Computed values

According to r²SCAN+rVV10, GaN with dual cation substitution by Sr (12.5%) and Ti (12.5%) in the layered-hexagonal (h-BN-type) phase, layers held planar (no applied stress, one SQS realization with cell contents Ga₃₆Sr₆Ti₆N₄₈) (remark: not checked against measurements) has a lattice parameter a of 3.442 Å and a cell parameter c of 4.720 Å.